First-principles data

| compound | space group | expt. | theory | result |
|---|---|---|---|---|
| V₃Cr₂Ru | P4/mmm | - | PET-OMat-S (machine-learned potential) | single-crystal elastic constant C44 53.42 GPa; νH 0.338; polycrystalline longitudinal sound velocity 6.551 km/s; isotropic aggregate VS 3.242 km/s; θD from elastic constants 463.7 K |
| Ni₇Al | I4/mmm | - | PET-OMat-S (machine-learned potential) | single-crystal elastic constant C44 130.4 GPa; νH 0.303; polycrystalline longitudinal sound velocity 6.183 km/s; isotropic aggregate VS 3.286 km/s; θD from elastic constants 491.8 K |
| LaPd₆Te₂ | I4mm | - | PET-MAD-S 1.6 (machine-learned potential) | single-crystal elastic constant C44 18.64 GPa; νH 0.389; polycrystalline longitudinal sound velocity 3.491 km/s; isotropic aggregate VS 1.486 km/s; θD from elastic constants 182.8 K |
| CdZnTe2 | P3m1 | - | DFT-PBEsol | single-crystal elastic constant C44 14.54 GPa; νH 0.327; polycrystalline longitudinal sound velocity 3.421 km/s; isotropic aggregate VS 1.734 km/s; θD from elastic constants 184.2 K |
| ordered Ga₀.₅Al₀.₅Se₀.₅S₀.₅ | P3m1 | - | PET-OMAD-S+D3(BJ) (machine-learned potential) | single-crystal elastic constant C44 13.66 GPa; νH 0.282 |
| SrRhCoSi₂ | I4̄m2 | - | PET-OMat-S (machine-learned potential) | single-crystal elastic constant C44 72.79 GPa; νH 0.192; polycrystalline longitudinal sound velocity 5.166 km/s; isotropic aggregate VS 3.190 km/s; θD from elastic constants 403.7 K |
| YScCSe | R3m | - | DFT-PBEsol | single-crystal elastic constant C44 67.02 GPa; νH 0.248; polycrystalline longitudinal sound velocity 6.170 km/s; isotropic aggregate VS 3.573 km/s; θD from elastic constants 453.3 K |
| Fe₄CoAl | P4/mmm | - | PET-OMat-S (machine-learned potential) | single-crystal elastic constant C44 112.7 GPa; νH 0.254; polycrystalline longitudinal sound velocity 5.728 km/s; isotropic aggregate VS 3.292 km/s; θD from elastic constants 480.4 K |
| ScAgSe₂ | P3̄m1 | - | DFT (r2SCAN) | single-crystal elastic constant C44 12.54 GPa; νH 0.358; polycrystalline longitudinal sound velocity 4.067 km/s; isotropic aggregate VS 1.915 km/s; θD from elastic constants 229.7 K |
| CoTeS₂ | R3̄m | - | MACE-MPA-0 (machine-learned potential) | single-crystal elastic constant C44 1.60 GPa; νH 0.423 |
| RbK₂OCl | P4/mbm | - | hybrid DFT (HSE06) | single-crystal elastic constant C44 10.83 GPa; νH 0.256; polycrystalline longitudinal sound velocity 3.801 km/s; isotropic aggregate VS 2.178 km/s; θD from elastic constants 235.8 K |
| Fe₅Co₃PdNi | P4mm | - | DFT-PBEsol | single-crystal elastic constant C44 126.5 GPa; largest local spin magnetic moment μ_spin 2.829 μ_B; νH 0.328; polycrystalline longitudinal sound velocity 5.939 km/s; isotropic aggregate VS 3.002 km/s; θD from elastic constants 444.7 K |
| Ca₃PClBr₂ | P4/mmm | - | hybrid DFT (HSE06) | single-crystal elastic constant C44 19.93 GPa; νH 0.227; polycrystalline longitudinal sound velocity 5.079 km/s; isotropic aggregate VS 3.017 km/s; θD from elastic constants 326.6 K |
| Ba₃Mg₄La | P4/mmm | - | PET-OMAD-S (machine-learned potential) | single-crystal elastic constant C44 18.46 GPa; νH 0.274; polycrystalline longitudinal sound velocity 3.039 km/s; isotropic aggregate VS 1.696 km/s; θD from elastic constants 169.6 K |
| Sc₂InN | P6₃/mmc | - | PET-MAD-S 1.6 (machine-learned potential) | single-crystal elastic constant C44 69.84 GPa; νH 0.169; polycrystalline longitudinal sound velocity 5.954 km/s; isotropic aggregate VS 3.758 km/s; θD from elastic constants 479.1 K |
| Ti₃Au₅ | P4/mmm | - | DFT-PBEsol | single-crystal elastic constant C44 73.47 GPa; largest local spin magnetic moment μ_spin 0.323 μ_B |
| Sc₅Zn₄Al | P4/mmm | - | PET-OMat-S (machine-learned potential) | single-crystal elastic constant C44 68.15 GPa; νH 0.273; polycrystalline longitudinal sound velocity 5.306 km/s; isotropic aggregate VS 2.964 km/s; θD from elastic constants 368.4 K |
| Hf3TiZr4O4 | P3m1 | - | MACE-MPA-0 (machine-learned potential) | single-crystal elastic constant C44 76.97 GPa; maximum zone-centre vibrational frequency of the computational cell 343.7 cm-1; mixing energy relative to HfZrO and TiZrO in the P3m1 structure -2.823 meV per atom; νH 0.323; polycrystalline longitudinal sound velocity 5.550 km/s; isotropic aggregate VS 2.839 km/s |
| Ru₂PtNiAl₄ | P4/mmm | - | PET-OMat-S (machine-learned potential) | single-crystal elastic constant C44 99.35 GPa; νH 0.278; polycrystalline longitudinal sound velocity 5.930 km/s; isotropic aggregate VS 3.286 km/s; θD from elastic constants 458.5 K |
| Nb₂W₅C₇ | P6̄m2 | - | MACE-MPA-0 (machine-learned potential) | single-crystal elastic constant C44 162.3 GPa; νH 0.305 |
| CsSrSb | P4/nmm | - | PET-OMAD-S (machine-learned potential) | single-crystal elastic constant C44 3.75 GPa; νH 0.316; polycrystalline longitudinal sound velocity 2.454 km/s; isotropic aggregate VS 1.272 km/s; θD from elastic constants 118.2 K |
| Sc₃In₃TiSe₈ | R3̄m | - | PET-OMat-S (machine-learned potential) | single-crystal elastic constant C44 20.77 GPa; νH 0.237 |
| alpha-WO₃ | P4/nmm | WO3 (phase not stated): Debye temperature 380 K (1 to 55 K, calorimetric, heat capacity) | vdW-DF3-opt1 | single-crystal elastic constant C44 58.67 GPa; νH 0.274; polycrystalline longitudinal sound velocity 6.747 km/s; isotropic aggregate VS 3.763 km/s; θD from elastic constants 517.3 K |
| Sc3Pd2Al3Si | P-62m | - | PET-MAD-S 1.6 (machine-learned potential) | single-crystal elastic constant C44 62.36 GPa; νH 0.297; polycrystalline longitudinal sound velocity 5.761 km/s; isotropic aggregate VS 3.098 km/s; θD from elastic constants 396.6 K |